At the EAM (force field) level, cubic Au7Cu (space group Fm-3m, cubic) shows a wavenumber of the lowest-lying optical phonon at the Brillouin zone centre (negative if imaginary) of 44.48 cm^-1. At the DFT (PBEsol) level, trigonal BaScCu2Si2 (space group P-3m1, trigonal) shows a B0 of 78 GPa. According to TPSS, tetragonal MgNi2In (space group P4/mmm, tetragonal) has an enthalpy of formation of -0.16 eV atom⁻¹. At the HSE06 hybrid DFT level, rhombohedral ZnCd4S2Se3 (space group R3m, rhombohedral) (-2% biaxial strain in the (0001) plane) shows a unit cell dimension a of 4.113 Å, a lattice constant c of 52.73 Å, a mass density of 5.262 g/cm³, a mean nearest-neighbour (NN) spacing of 2.533 Å, a minimum first-shell distance around Cd of 2.528 Å and a maximum first-shell Cd–neighbour separation r_max of 2.642 Å. At the optB88-vdW level, monoclinic CsGaSe2 (space group C2/c, monoclinic) shows a conduction-band effective mass of 0.27 mₑ. According to PBEsol+D3, monoclinic BaOCl (space group C2/m, monoclinic) (remark: without LO-TO splitting) has an ω_max(Γ) of 828 cm^-1. According to PET-OMAD-S (machine-learned potential), tetragonal VPd (space group P4/mmm, tetragonal) has an isotropic shear modulus μ (Hill approximation) of 117.5 GPa, a polycrystalline Young's modulus (Hill) of 296.5 GPa, an elastic stiffness constant C11 of 412.4 GPa, an elastic stiffness constant C12 of 81.81 GPa, an elastic stiffness constant C13 of 128.3 GPa and an elastic stiffness constant C33 of 369.8 GPa. At the HSEsol level, orthorhombic Pt4ZnCuAl2 (space group Cmmm, orthorhombic) (remark: without LO-TO splitting) shows an ω_max(Γ) of 325 cm^-1.